Formula; Space group; Case; Method; Specific surface energy [J/m²]
Zn2HgTe3 (010); Imm2; 13.2 Å film; vdW-DF3-opt2; 0.38